DFT results

| compound | symmetry | case | method | remark | result |
|---|---|---|---|---|---|
| gallium aluminum nitride (GaAl2N3) | Cm, monoclinic | -3.6% uniaxial strain along [100], other dimensions held | GLLB-SC | - | directionally averaged hole effective mass (harmonic mean) 0.684 m_e |
| ordered Sn0.5Ge0.5Se0.5Te0.5 | R3m, rhombohedral | +1% biaxial strain in the (11-20) plane | LDA | doubtful | directionally averaged hole effective mass (harmonic mean) 0.158 m_e |
| ordered Zn3Ga0.5Al1.5O6 | Cm, monoclinic | +1% uniaxial strain along [001] | PBE | - | directionally averaged hole effective mass (harmonic mean) 1.159 m_e; strain-induced change in total energy 0.408 meV per atom; stress along the uniaxial loading direction (positive for tension) 1.209 GPa |
| SSeSnZn | P-6m2, hexagonal | - | LDA | - | directionally averaged hole effective mass (harmonic mean) 1.032 m_e |
| Al7As5P2 | R3m, rhombohedral | - | LDA | - | directionally averaged hole effective mass (harmonic mean) 0.259 m_e |
| MoW3S8 | Imm2 | -2% biaxial strain in the (010) plane | PBE+D3(BJ) | - | directionally averaged hole effective mass (harmonic mean) 0.752 m_e; strain-induced change in total energy 13.83 meV per atom; average in-plane stress (tensile positive) -6.427 GPa |
| sodium aluminum telluride (NaAlTe2) | I4/mcm, tetragonal | +4.5% uniaxial strain along [100] | SCAN | doubtful | directionally averaged hole effective mass (harmonic mean) 0.724 m_e |
| ordered Ge0.5Si2.5N4 | I-4, tetragonal | +3% biaxial strain in the (100) plane | optB88-vdW | doubtful | directionally averaged hole effective mass (harmonic mean) 1.391 m_e |
| ordered AlP0.5As0.5 | R3m, rhombohedral | - | PBE+D3(BJ) | - | directionally averaged hole effective mass (harmonic mean) 0.283 m_e |
| Hf3S4Se2 | - | nanosheet | r2SCAN | - | directionally averaged hole effective mass (harmonic mean) 0.238 m_e |
| S5TeZn6 | P3m1, trigonal | - | LAK | - | directionally averaged hole effective mass (harmonic mean) 0.333 m_e |
| GeI2LaLu | - | nanosheet | PBEsol | doubtful: the gap is so narrow that the bands may be inverted | directionally averaged hole effective mass (harmonic mean) 0.424 m_e |
| β-CdH2O2 | - | - | LDA | - | directionally averaged hole effective mass (harmonic mean) 1.037 m_e |
| HgZn5S4Se2 | Cm | +1.5% biaxial strain in the (001) plane, other dimensions held | PBE | - | directionally averaged hole effective mass (harmonic mean) 0.334 m_e; strain-induced change in total energy 4.363 meV per atom; average in-plane stress (tensile positive) 2.026 GPa |
| yttrium orthoaluminate | R32, rhombohedral | +1.2% uniaxial strain along [1-100] | r2SCAN | doubtful | directionally averaged hole effective mass (harmonic mean) 1.703 m_e |
| BiSbSeTe2 | - | nanosheet, +1% biaxial strain in its plane | rVV10 | - | directionally averaged hole effective mass (harmonic mean) 0.609 m_e; strain-induced change in total energy 1.477 meV per atom; mean normal membrane stress (tension positive) 0.737 N/m |
| ordered Sc0.25Ga0.25Al0.5N | P3m1, trigonal | - | LDA | - | directionally averaged hole effective mass (harmonic mean) 0.766 m_e |
| lithium niobate | C2/m, monoclinic | +1.6% uniaxial strain along [010] | LAK | - | directionally averaged hole effective mass (harmonic mean) 1.473 m_e |
| ordered GeS0.25Se0.75 | Pm, monoclinic | +1% uniaxial strain along [010] | rev-vdW-DF2 | doubtful | directionally averaged hole effective mass (harmonic mean) 0.504 m_e |
| potassium lithium vanadium sulfide (K2LiVS4) | Fddd, orthorhombic | - | PBE | - | directionally averaged hole effective mass (harmonic mean) 1.998 m_e |
| Ga4Te3Se | P-3m1 | P-3m1 order with 17% unlike pairs | r2SCAN+D3(BJ) | - | directionally averaged hole effective mass (harmonic mean) 0.227 m_e; energy per atom referenced to the P3m1 atomic arrangement 0.294 meV per atom |
| O8ScSi2Ta | I-4m2, tetragonal | - | LDA | - | directionally averaged hole effective mass (harmonic mean) 2.407 m_e; VRH shear modulus G 115.3 GPa; modulus of elasticity (Hill average) 299.2 GPa; elastic stiffness constant C11 454.3 GPa; elastic stiffness constant C12 88.40 GPa |
| ordered Sn0.5Si0.5O2 | Cc, monoclinic | +2.4% uniaxial strain along [010], other dimensions held | r2SCAN | doubtful | directionally averaged hole effective mass (harmonic mean) 3.688 m_e |
| ordered BaZr0.5Ti0.5O3 | P4/mmm, tetragonal | at 4 GPa | r2SCAN | - | directionally averaged hole effective mass (harmonic mean) 1.278 m_e |
| calcium indium selenide (CaIn2Se4) | Aem2, orthorhombic | - | PBEsol | doubtful | directionally averaged hole effective mass (harmonic mean) 0.916 m_e |
| cesium gold selenide (Cs3AuSe) | P63/mmc, hexagonal | - | rSCAN | - | directionally averaged hole effective mass (harmonic mean) 3.083 m_e |
| yttrium gallium oxide (YGaO3) | R-3c, rhombohedral | on the lattice of YAlO3 | PBE | doubtful | directionally averaged hole effective mass (harmonic mean) 1.562 m_e |
| lanthanum zinc titanate | R-3, rhombohedral | -3% biaxial strain in the (0001) plane, other dimensions held | LDA | - | directionally averaged hole effective mass (harmonic mean) 0.800 m_e |
| copper scandium gallium oxide (Cu2ScGaO4) | P-3m1, trigonal | - | PBEsol | doubtful | directionally averaged hole effective mass (harmonic mean) 1.251 m_e; elastic stiffness constant C33 440.6 GPa |
| ordered MoS0.25Se0.25Te1.5 | Pm, monoclinic | +1% uniaxial strain along [010] | PBE+D3(BJ) | - | directionally averaged hole effective mass (harmonic mean) 1.233 m_e; strain-induced change in total energy 0.915 meV per atom; stress along the uniaxial loading direction (positive for tension) 1.354 GPa |
| ordered Cd0.75Zn0.25Se | P21, monoclinic | +1.5% uniaxial strain along [001], other dimensions held | r2SCAN | - | directionally averaged hole effective mass (harmonic mean) 0.264 m_e; strain-induced change in total energy 1.206 meV per atom; stress along the uniaxial loading direction (positive for tension) 1.167 GPa |
| GeNbO8SiY | I-4m2, tetragonal | - | PBEsol | - | directionally averaged hole effective mass (harmonic mean) 2.896 m_e |